Rh on Dy's site in Dy2O3 [Ia-3] (on the 8a site with 6 O neighbours at a mean 2.28 Å) was studied in DFT-HSE06, where its most positive stable charge state equals 2 e.